With PBEsol, we obtain for Ta3/Ti(0001) (lowest-energy geometry found, no chemical reaction with the support) (remark: the same calculation in r2SCAN+rVV10 missed its lab check; the program warned about an electronic state; the slab's magnetism may be an artefact) an E_b/n relative to isolated adatoms (positive = attractive) of 1.06 eV, an energy per atom relative to the bulk metal of 1.00 eV and an E_bind per atom, free-atom reference (positive = stable) of 7.93 eV. Calculations on an S atom (in C2H5S; bonded to C, and to 2 Ru of the surface) of reacted EtSH (split into C2H5S (on Ru) and H (on Ru)) on clean RuAl(110) surface (1.00 nm⁻² coverage) with r²SCAN ΔSCF on r²SCAN+rVV10 geometries (remark: its lab check passed, but had no case like this; other products may be lower) yield a S 2p3/2 binding energy (referenced to the Fermi level, calibrated to one measured line) of 162.23 eV.